Compound	System	Method	Remark	net growth per cycle (GPC) of Mo at 400 °C [atoms/nm²]
thermal atomic layer deposition of Mo on Mo(110) using MoOCl4, NH3 and H2, pulsed in that order	doses: 10 Pa for 2 s then 100 Pa for 10 s then 100 Pa for 10 s, with 5 s purges	a mean-field microkinetic model on r2SCAN+rVV10//rev-vdW-DF2 (worse than guessing on published processes)	this model missed its lab check; saturation is unsure, as dense layers rebuild the surface; no growth of Mo, with solid MoN favoured; that may be false, as this functional puts deposition too far uphill	0.00